Formula; Space group; System; Functional; Remark; Result
MgTi₃C; Pm3̄m; point defect Cu(Mg), site fraction 1/7; r2SCAN+SOC; -; density of states within about 0.4 eV of the Fermi level 0.584 states/eV per atom
Mg2Pd5Au5; C2/m; neutral Au vacancy (next to 2 Au, 4 Mg and 6 Pd), 36-atom cell; HSE06; -; density of states within about 0.4 eV of the Fermi level 0.254 states/eV per atom
La6Ir2CoAu; R3; Ag substituting for Ir (next to 1 Au and 6 La), 1 in 6; LDA; -; density of states within about 0.4 eV of the Fermi level 0.907 states/eV per atom
Sr2MnCu3As4; P-4m2; Sb substituting for As (site 2 of 3), 1 in 16; r²SCAN; not the ground state; "density of states within about 0.4 eV of the Fermi level 0.194 states/eV per atom; spin polarisation near the Fermi level 7.89 %; net spin moment of the cell 19.59 μB; largest spin moment on one atom 4.264 μB"
Yb₃Pt₄; R3̄; point defect Pd(Pt) (site 1 of 3), site fraction 1/16; r²SCAN; -; density of states within about 0.4 eV of the Fermi level 6.544 states/eV per atom
SrPtAl₂Si; I4mm; neutral point defect Pt(Al), supercell of 25 atoms; r²SCAN; -; density of states within about 0.4 eV of the Fermi level 0.326 states/eV per atom
Pt10NiPd; Cm; -; PBEsol; -; "density of states within about 0.4 eV of the Fermi level 1.622 states/eV per atom; spin polarisation near the Fermi level -13.03 %; shear modulus (Hill average) 65.63 GPa; Young's modulus (Hill average) 182.1 GPa; highest zone-centre vibration of the computed cell 202.5 cm⁻¹; largest spin moment on one atom 0.844 μB"
Mg₃IrZn₈; P3m1; neutral point defect Zn(Mg) (next to 3 Ir, 1 Mg and 12 Zn), supercell of 36 atoms; PBEsol; -; density of states within about 0.4 eV of the Fermi level 0.262 states/eV per atom
SrRhAl₄Si₂; P4/mmm; point defect Tl(Al), site fraction 1/16; r²SCAN; -; density of states within about 0.4 eV of the Fermi level 0.229 states/eV per atom
Ir7Si; Fm-3m; neutral Si vacancy, 32-atom cell; r²SCAN; doubtful: the k-mesh, or the interpolation on it, may be too coarse; density of states within about 0.4 eV of the Fermi level 0.809 states/eV per atom
Zr6BI12; R-3; neutral B interstitial, 38-atom cell; LDA; -; density of states within about 0.4 eV of the Fermi level 0.338 states/eV per atom
rock-salt HfN; -; point defect Ag(Hf), site fraction 1/27; r²SCAN; doubtful; density of states within about 0.4 eV of the Fermi level 0.255 states/eV per atom
FeRhCo₂N; P2/m; -; r²SCAN; -; "density of states within about 0.4 eV of the Fermi level 0.660 states/eV per atom; spin polarisation near the Fermi level -69.06 %; largest spin moment on one atom 2.951 μB"
Sc₅Ga₃; C2/m; -; MS0; -; density of states within about 0.4 eV of the Fermi level 0.794 states/eV per atom
CaY2ZrAs4; P2/m; Ba substituting for Ca, 1 in 4; PBEsol; -; density of states within about 0.4 eV of the Fermi level 0.198 states/eV per atom
fluorite-type PtSn2; Fm-3m; -; HSE06; -; density of states within about 0.4 eV of the Fermi level 0.291 states/eV per atom